{"formula": "TiI4 adsorbed on α-cristobalite SiO2(101) with 2.4 –OSi(CH3)3 and 2.4 –OH per nm²", "case": "coverage 0.61 per nm², intact", "xc": "r2SCAN+rVV10", "remark": "distant slab atoms move, so it may depend on the cell's size; one of several forms of this termination", "nearest nonbonded approach of adsorbate Ti to surface H [Å]": 3.20, "maximum change in I–Ti bond length upon adsorption [Å]": 0.008}